Calculated properties

| Crystal | Symmetry | Case | Theory | Remark | Result |
|---|---|---|---|---|---|
| LiCN | Pnma | +1.2% shear strain between [001] and [010] | PET-MAD-S 1.6 (machine-learned potential) | - | energy relative to the unstrained cell 0.053 meV/atom; shear stress 0.017 GPa |
| Mn2CuAu3 | Cmmm | +3.6% shear strain between [001] and [100] | MACE-MPA-0 (machine-learned potential) | doubtful: it relaxed to a cell whose proportions differ from the given one's by over 8% | energy relative to the unstrained cell 4.433 meV/atom; shear stress 2.425 GPa |
| ordered Ba$_{0.5}$Ca$_{0.5}$TiO$_3$ | Pmm2, #25 | +1.2% biaxial strain in the (100) plane | rigid-ion Morse (force field) | doubtful | energy relative to the unstrained cell 2.642 meV/atom; mean in-plane stress, positive in tension 2.857 GPa |
| BaSnCuSe$_3$ | P2$_1$/m, #11 | +2% biaxial strain in the (010) plane, other dimensions held | MACE-MPA-0 (machine-learned potential) | - | energy relative to the unstrained cell 4.183 meV/atom; mean in-plane stress, positive in tension 1.086 GPa |
| Sr$_4$AgCu$_3$ | Pmm2, #25 | +0.5% uniaxial strain along [100] | CHGNet 0.3.0 (machine-learned potential) | - | energy relative to the unstrained cell 0.046 meV/atom; uniaxial stress, positive in tension 0.100 GPa |
| Au$_4$Zn$_2$Al | I4/mmm, #139 | +2.4% biaxial strain in the (001) plane | GGA-PBEsol | doubtful | energy relative to the unstrained cell 2.562 meV/atom |
| MoRuIrO$_6$ | P3m1, #156 | -1.2% biaxial strain in the (0001) plane | PET-OMat-S (machine-learned potential) | - | energy relative to the unstrained cell 3.738 meV/atom; mean in-plane stress, positive in tension -5.009 GPa |
| Ni$_2$Ag$_2$In$_5$Bi | P3m1, #156 | -1.5% biaxial strain in the (0001) plane | r²SCAN | doubtful | energy relative to the unstrained cell 3.782 meV/atom |
| InBPSb | P3m1, #156 | -1.2% uniaxial strain along [1-100] | GGA-PBEsol | - | energy relative to the unstrained cell 1.312 meV/atom; uniaxial stress, positive in tension -1.570 GPa |
| SrCu6F8 | R-3 | +1.5% biaxial strain in the (0001) plane | GGA-PBEsol | - | energy relative to the unstrained cell 0.836 meV/atom; mean in-plane stress, positive in tension 1.011 GPa |
| BaAg$_2$Pd | Cmcm, #63 | +1.6% biaxial strain in the (100) plane | PET-MAD-S 1.6 (machine-learned potential) | - | energy relative to the unstrained cell 2.187 meV/atom; mean in-plane stress, positive in tension 0.903 GPa |
| TiTaFeCo | F-43m, #216 | -3% biaxial strain in the (001) plane | EAM (force field) | - | energy relative to the unstrained cell 3.393 meV/atom; mean in-plane stress, positive in tension -0.961 GPa |
| Sc$_5$Pt$_4$Li | P4/mmm, #123 | -2.4% biaxial strain in the (001) plane, other dimensions held | r²SCAN | doubtful | energy relative to the unstrained cell 20.19 meV/atom |
| IrCo$_3$Ni | Imm2, #44 | +1% biaxial strain in the (010) plane | PET-OMat-S (machine-learned potential) | - | energy relative to the unstrained cell 1.843 meV/atom; mean in-plane stress, positive in tension 2.468 GPa |
| wurtzite indium(III) arsenide | - | -0.8% biaxial strain in the (10-10) plane | MACE-MPA-0 (machine-learned potential) | - | energy relative to the unstrained cell 1.075 meV/atom; mean in-plane stress, positive in tension -0.726 GPa |
| Ti$_3$TaCo$_4$Al$_4$ | Pmm2, #25 | +1% biaxial strain in the (001) plane | EAM (force field) | doubtful: it relaxed to a cell whose proportions differ from the given one's by over 8% | energy relative to the unstrained cell 0.857 meV/atom; mean in-plane stress, positive in tension 0.894 GPa |